Calculated properties

Crystal; Symmetry; Method; Result
NiMn2WO6; #146; PBE; V/N 11.1 Å³ per atom
Ni2MnGeO6; #12; r2SCAN+rVV10; computed minimum vertical gap between the valence and conduction bands 0.61 eV
PbFe2(AsO4)2(OH)2; C2/m; r2SCAN+U; "maximum on-site magnetic moment 3.99 μ_B; μ0M 0.00 T; energy gain of the FM state over the most stable alternative spin configuration -30 meV per magnetic atom"
Sr3Si5; #189; PBE; V/N 25.5 Å³ per atom
Fe2ZnAl5; #58; r2SCAN; V/N 15.5 Å³ per atom
MnFe3Se4; #121; r2SCAN+rVV10; "maximum on-site magnetic moment 4.15 μ_B; μ0M 0.06 T; energy gain of the FM state over the most stable alternative spin configuration -264.6 meV per magnetic atom"
TbLu3C2F2; R3m; r2SCAN; formation energy per atom -1.82 eV/atom
Ba5Sr2Pd; #87; r2SCAN; formation energy per atom -0.11 eV/atom
Li2Zr5N7; R3m; r2SCAN; V/N 11.6 Å³ per atom
NbO2F; #28; r2SCAN+D4; formation energy per atom -3.09 eV/atom
BaHgO2; R-3m; r2SCAN; total magnetic moment per atom 0.00 μB per atom
Cs5GdS4; #105; PBE; V/N 46.3 Å³ per atom
FePtSb; F-43m; r2SCAN; total magnetic moment per atom 0.00 μB per atom
Tl2Pt3S4; #10; r2SCAN+rVV10; total magnetic moment per atom 0.00 μB per atom
FeTaO4; #13; r2SCAN+rVV10; "calculated density 7.70 g/cm3; energy relative to the most stable decomposition products -2 meV/atom; energy of cohesion 6.66 eV/atom"
BaWON2; P3m1; HSE06; computed minimum vertical gap between the valence and conduction bands 0.73 eV
USiSe; #139; PBE; formation energy per atom -0.77 eV/atom
perovskite NaOsO3; -; PBE; total magnetic moment per atom 0.00 μB per atom
BaAg6O8; Fm-3m; r2SCAN; total magnetic moment per atom 0.00 μB per atom
Np2Rh10As7; #139; PBE; formation energy per atom -0.49 eV/atom
Cd2AuGaO4; #164; r2SCAN; total magnetic moment per atom 0.02 μB per atom
LiCoP3O9; #1; r2SCAN+U; V/N 11.1 Å³ per atom
Cs2AgRhCl6; Fm-3m; PBE; total magnetic moment per atom 0.00 μB per atom
Rb3Mn2Br7; #139; r2SCAN+U; total magnetic moment per atom 0.00 μB per atom